When a C atom (in a molecule with no bond to the surface; bonded to H and 2 N; C-N 1.32 to 1.34 Å) of intact adsorbed 1,2,4-triazole on Si(100)-(2×1), with one OH and one H on each dimer, and every OH on the same side of the row (coverage 0.85 per nm²) is calculated with r2SCAN ΔSCF on r2SCAN+rVV10 geometries (remark: not checked against measurements; the surface is metastable, as it has a lower form), the core-level C 1s binding-energy shift (relative to C bonded to H and 2 N in gaseous triazole, 1.32 and 1.34 Å from its heavy neighbours) is -1.33 eV, the initial-state part of the C 1s shift (relative to C bonded to H and 2 N in gaseous triazole, 1.32 and 1.34 Å from its heavy neighbours) is 0.00 eV and the final-state (screening) part of the C 1s shift (relative to C bonded to H and 2 N in gaseous triazole, 1.32 and 1.34 Å from its heavy neighbours) is -1.33 eV.

When an O atom (bonded to 2 In and 2 Zn; 3.07 Å from the defect) at an O vacancy (charge +2; the missing O was bonded to 3 In and 1 Zn; nearest metals Zn at 2.0 Å, In at 2.2 Å, In at 2.6 Å, Zn at 2.8 Å and In at 3.2 Å) in amorphous In-Ga-Zn oxide (In:Ga:Zn = 2:1:2) is calculated with HSE06 on r2SCAN geometries (remark: such values missed their lab check; a learned potential made the glass), the ¹⁷O quadrupolar coupling constant C_Q is 2.24 MHz.

We ran LAK with a full core hole on r2SCAN geometries on an O atom (neighbours Zn at 1.89 Å (which has 4 O), Zn at 1.92 Å (4 O), Zn at 1.96 Å (4 O), Zn at 2.04 Å (5 O); 3.36 Å from the defect) at an O vacancy (charge +2; the missing O was bonded to 4 Zn; nearest metals Zn at 1.7 Å, Zn at 2.1 Å, Zn at 2.9 Å, Zn at 2.9 Å and Zn at 3.0 Å) in amorphous In-Zn mixed oxide with a molar In-to-Zn ratio of 1:5 (1 eV smearing, energy calibration from the experimental ZnO peak position) (remark: not checked against measurements; a learned potential made the glass) and found that its cross section at the 1st of 3 maxima in the O K-edge NEXAFS spectrum is 0.93 Mb, its X-ray absorption cross-section σ at the 2nd of 3 O K-edge peaks is 0.61 Mb and its O K-edge NEXAFS cross section at the 3rd of 3 maxima is 0.60 Mb.

We ran rev-vdW-DF2 on an ordered monolayer of the sulfonic acid C12H26O3S (R-SO3H → RSO3* + H*, R = dodecyl, H* on a surface anion) on uncovered (110) surface of SnO2 with the rutile structure (2-molecule cell, 3.11 molecules/nm²) (remark: this kind of calculation missed its lab check; sensitive to the slab's thickness; such changes were mostly too negative) and found that its coating-induced work function change Δφ from the vacuum level shift under flat-band conditions is -1.49 eV.

We ran r²SCAN on an O atom (bonded to 1 In and 2 Ga; 2.45 Å from the defect) at interstitial H (charge +1; as a hydroxyl; nearest metals Zn at 2.3 Å, Zn at 2.4 Å, Ga at 2.4 Å, Ga at 2.5 Å and In at 3.0 Å) in amorphous In-Ga-Zn-O (In:Ga:Zn = 2:3:1) (remark: not checked against measurements; a learned potential made the glass; without the cell's charged background, about 0.2 eV higher per unit of positive charge; with the core hole its sign may differ) and found that its O 1s BE shift (initial state only) vs. mean O BE of the defect-free film is -0.23 eV and its initial-state O 1s core-level binding energy shift relative to the same atom in the defect-free structure is 0.02 eV.

We ran harmonic transition-state theory on rev-vdW-DF2 on CH3CH(CH3)OH(ads) → CH3CH(CH3)O(ads) + H(ads) on Mo(110) at an O precoverage of 10.7 nm⁻² (1.12 nm² of surface per periodic cell) (remark: this method missed its lab check on clean surfaces' barriers; the layer has a lower arrangement that the search missed; may be too fast, as any rise to the separated fragments isn't counted) and found that its log10 of the rate constant of the forward reaction in s⁻¹ at 200 °C is 7.4, its log10 of the rate constant of the forward reaction in s⁻¹ at 300 °C is 8.4 and its log10 of the rate constant of the forward reaction in s⁻¹ at 400 °C is 9.1.

When the band of the O-H stretch of weakly hydrogen-bonded OH bonded to Si (2 modes per cell) at the reacting site after the step O-SiMe3* + HfCl4 → O-HfCl3* + SiMe3Cl (earlier: SiMe3(NMe2) binds at O-H and loses NMe2 as HNMe2) on α-cristobalite SiO2(101) with 4.9 single silanols per nm² (1.6 nm² cell) is calculated with rev-vdW-DF2 (remark: such values missed their lab check in r2SCAN+rVV10; the product may have lower forms), the intensity-weighted mean harmonic frequency is 3645 cm-1.

We ran r2SCAN+rVV10 on NH2 adsorbed on AlN(0001) with 3/4 ML F (three F per four top Al atoms) (not dissociated, surface concentration 1.00E14 cm-2) (remark: the slab has an unscreened polarization field; a bond of the surface opens) and found that its Bader charge on the adsorbate (net, positive for electron loss) is 0.00 e, its adsorbate-induced shift of the vacuum level is 0.33 eV and its absolute Hirshfeld spin moment of the adsorbate is 0.88 Bohr magnetons.

When cyclo[C(CH3)(SiI3)CHCHCHCH]* → (MeCp)* + SiI3* on the Si-terminated HfSi(210) surface (axes b < c < a) is calculated with optB88-vdW//rev-vdW-DF2 (remark: the same calculation in rev-vdW-DF2 missed its lab check; it probably has a faster way to split; further bonds break past the saddle), the E_TS relative to the gas-phase reactant is -2.03 eV.

We ran r2SCAN+rVV10 on the ligand transfer F* + Hacac → acac* + HF, which hands acac to a top Ba atom (originally bonded to 7 F) on BaF2(111) (simulation cell with a 1.48 nm² cross-section parallel to the surface) and found that its length of the newly formed O-Ba bond in the product is 3.01 Å.

We ran rev-vdW-DF2 on the reaction Sc(Me-amd)Cp2* → ScCp2* + Me-amd* on Al/Sc-terminated Al3Sc(111) precovered with 2.0 (Cp) per nm² (2.03 nm² cell, Me-amd: N,N'-dimethylacetamidinate) (remark: the barrier may be too high, as the path starts above the reactants' lowest state; the layer rearranges into a higher form than its reference, and a lower one may exist; DFT didn't follow the whole path) and found that its transition-state Sc–N bond length for the bond being broken is 2.64 Å, its ν‡ (magnitude of the imaginary frequency, fixed slab) is 48 cm-1, its net atomic Bader charges summed over the adsorbate in the transition state is -0.59 e and its zero-point vibrational energy correction to the forward reaction barrier is 0.01 eV.

When ZnTe (#216) (tensile loading in the [100] direction, uniaxial stress state) is calculated with r²SCAN, the energy relative to the unstrained structure at 1% tensile strain is 0.4 meV atom⁻¹, the energy relative to the unstrained structure at 2.5% tensile strain is 2.6 meV atom⁻¹, the energy relative to the unstrained structure at 5% tensile strain is 10.5 meV atom⁻¹, the energy relative to the unstrained structure at 7.5% tensile strain is 23.8 meV atom⁻¹, the energy relative to the unstrained structure at 10% tensile strain is 42.5 meV atom⁻¹ and the energy relative to the unstrained structure at 12.5% tensile strain is 66.7 meV atom⁻¹.

We ran r2SCAN with HSE06 band edges on Pd_{i} in cubic La2O3 (under the most favourable growth conditions for the dopant, Δμ_Pd = 0 eV relative to the elemental phase) (remark: a lower state may be missing; the guest may have taken a host atom's site; not checked against measurements) and found that its formation energy E_f of the defect with charge -2 for a Fermi level at the top of the valence band is 10.45 eV.

When an ordered monolayer of the carboxylic acid C5H10O2 (R-COOH → RCOO* + H*, R = butyl, H* on a surface anion) on bare RuO2(110) surface (2-molecule cell, 3.4 molecules/nm²) is calculated with BEEF-vdW on rev-vdW-DF2 geometries (remark: not checked against measurements; r2SCAN+rVV10's magnetism here may be an artefact), the work function Φ of the uncoated substrate is 5.79 eV.

When *N2O → *NO + *N on CH2CHCHCH2*-precovered Ru(0001), 2.0 CH2CHCHCH2* nm⁻² (1.02 nm² of surface per periodic cell) is calculated with r2SCAN+rVV10//rev-vdW-DF2 (remark: not checked against measurements), the reaction energy for separately adsorbed reactants and products is -2.09 eV.

When cubic BN (F-43m) with O on 3.12% of the N sites (2.7×10²¹ cm⁻³) (periodic array of neutral dopants, at the undoped r2SCAN lattice, no spin-orbit coupling) is calculated with TASK on r2SCAN geometries (remark: not checked against measurements), the rms electron–impurity matrix element times supercell volume at momentum transfer 1.74 Å⁻¹, 0.00 eV from the band edge is 91 eV Å³.

When Ge (Fd-3m) with Mn on 1.56% of the Ge sites (6.8×10²⁰ cm⁻³) (periodic array of neutral dopants, at the undoped r2SCAN lattice, no spin-orbit coupling, conduction band edge taken at L) is calculated with HSE06 on r2SCAN geometries (remark: not checked against measurements; the band edge that is followed isn't the host's outermost in this method), the calculated host bandgap before doping is 0.734 eV.

We ran ωB97M-V//ωB97X-D3(BJ) on the gas-phase dissociative electron attachment e⁻ + BPhCl2 → BPhCl + Cl⁻ (remark: not checked against measurements) and found that its reaction threshold energy from thermochemistry at 0 K is 1.75 eV.

We ran PBEsol ΔSCF on HSE06 geometries on an O atom (bonded to 4 Hf at 2.11 to 2.36 Å; 2.3 Å from the defect's centre; 5.2 Å into the monoclinic HfO2 from the interface) at an O vacancy (charge +1; spin moment 1 μB; 5.9 Å into the monoclinic HfO2 from the interface) in a stack of HfO2 (monoclinic, (001) orientation) on SiO2 (amorphous) (remark: atoms' shifts narrowly missed their lab check; one small model of the interface; the mean of any spin-split line) and found that its shift in the oxygen 1s binding energy from its average in the interior of the monoclinic HfO2 in the structure without the defect is 0.74 eV.

We ran r2SCAN+rVV10 on I_{As} in ordered In0.75Al0.25As (#215) (ordered alloy) and found that its QTAIM charge of the I atom with the defect in the +2 charge state is -0.57 e.

When interstitial Ag in Ta5N6 (P63/mcm) is calculated with RPBE on r2SCAN geometries (remark: not checked against measurements), the Ag defect formation energy (reference: elemental bulk Ag) is 4.75 eV.

We ran r2SCAN+rVV10 on the reaction Pt(MeCp)Me3 → Pt(MeCp)Me2* + Me* (dissociative adsorption) on clean (110) surface of W (cell cross-section 1.13 nm² parallel to the surface) (remark: crowded by its periodic images) and found that its zero-point correction to E_TS, with the separated reactants as the zero of energy is -0.08 eV.

When the reaction S(g) → S(surface) on initially bare 4H-SiC(11-20), after adsorbing 3.7 S per nm² (1.07 nm² cell) is calculated with r2SCAN+rVV10 (remark: this method missed its lab check on metals), the integral reaction energy at this coverage, averaged from zero coverage is -4.78 eV.

We ran r2SCAN on HSE06 geometries on a nearest-neighbor Ti_{Mg}–Al_{Mg} pair in periclase (MgO) (charge 0, spin 3/2, about C2v symmetry, nucleus: O with 1 Al at 1.91 Å, 4 Mg at 2.02 to 2.33 Å and 1 Ti at 2.23 Å, 2.23 Å from the atom with the most spin, mean of 2 alike) (remark: in a test radical the isotropic part was over 25% off the all-electron value) and found that its isotropic ¹⁷O HFCC is -9.38 MHz and its uniaxial hyperfine constant b of the oxygen-17 nucleus (A∥ = a + 2b) is 0.88 MHz.

When Ta on Ga's site in zinc-blende GaAs (F-43m) (charge +2) is calculated with r²SCAN, the distance of the tantalum atom from its nominal lattice position is 0.00 Å.

We ran rev-vdW-DF2 on the band of the antisymmetric Hf-O stretch of O bonded to three Hf (mixed with the bend of OH bonded to two Hf; the highest in wavenumber of 3 such; one mode per cell) at the reacting site after the step O-H* + O-HfCl3* → (O)2HfCl2* + HCl (earlier: HfCl4 binds at O-H and loses Cl as HCl; one surface proton had also moved) on hydroxylated (001) surface of monoclinic HfO2 with 7.6 bridging OH groups per nm² (cell covering 1.1 square nanometres) (remark: not checked against measurements; the product may have lower forms) and found that its IR intensity per cell with the field normal to the surface is 67 km/mol.

We ran r²SCAN on B on Be's site in wurtzite BeO (P63mc) (net spin 1 μB at charge 0 and 0 μB at charge -1) (remark: one charge is never the lowest (negative U)) and found that its ΔQ in the one-dimensional configuration coordinate diagram (0/-1) is 1.56 amu^½ Å and its maximum displacement of any atom between the q = 0 and q = -1 geometries is 0.26 Å.

We ran r2SCAN+rVV10 on polar orthorhombic (Pca21) Hf0.5Zr0.5O2 with Si on 3.12% of the cation sites and Ce on 3.12% of the cation sites (stress-free, one quasi-random Hf15Zr15SiCeO64 cell) and found that its effective coordination number around Si is 4.7, its average length of bonds to Si is 1.761 Å, its effective coordination number around Hf is 6.7, its average length of bonds to Hf is 2.129 Å, its effective coordination number around Zr is 6.7 and its average length of bonds to Zr is 2.146 Å.

When one H2O molecule in amorphous-phase Na2Si2O5 (at one cell's bottleneck, in a ring of 4 Na, 2 Si and 6 O atoms, centred 1.94 Å from the nearest atom of the undisturbed glass, closest contact H to O 1.48 Å) is calculated with rev-vdW-DF2 on r2SCAN+rVV10 geometries (remark: not checked against measurements; a learned potential made the glass; bonds of the glass change; for the intact gas, which may also react with the glass; one of the path's saddles is unconfirmed, so the barrier may be too low; a lower path may be missing), the permeation barrier (highest point on the lowest-barrier path through the glass, relative to the free gas) is 0.43 eV and the bottleneck energy of the easiest diffusion path through the glass, relative to the most stable site is 1.33 eV.

We ran DD-r2SCAN on Te on O's site in wurtzite ZnO (P63mc) (net spin 0 μB at charge +4 and 1 μB at charge +3, in a metastable form at charge +3) (remark: the same atoms are lower as another defect; a lower electronic state was found; one charge is never the lowest (negative U); an unsure charge correction; one vibration describes it poorly; such barriers missed their lab check, and real ones can be far lower) and found that its Marcus activation energy for electron capture by the defect in charge state +4 is 0.12 eV, its classical thermal barrier for hole capture from the 1D configuration-coordinate model, starting charge state +3 is 0.41 eV and its non-radiative hole-capture barrier by Marcus theory, starting from charge state +3 is 0.11 eV.

We ran PBEsol on r2SCAN geometries on a-SiO2 (1 OH : 6 Si) with a single Sn interstitial (mean of per-cell minimum-energy sites) (remark: not checked against measurements; the glass is a bond-switching model) and found that its (0/+2) thermodynamic transition level above the valence band edge is 2.45 eV.

We ran HISS + one-dimensional multiphonon theory with HSE06 coupling on Al_{Ti} in anatase TiO2 (N↑ − N↓ equivalent to 2 μB at q = +1 and 1 μB at q = 0) (remark: the same atoms are lower as another defect; the carrier changes its orbital on the way; from an extrapolated curve; other routes probably dominate; such values missed their lab check badly, and real capture can be far faster) and found that its σ_n(T = 300 K) for direct multiphonon capture of an electron at a defect of charge +1 is 6.8e-21 cm².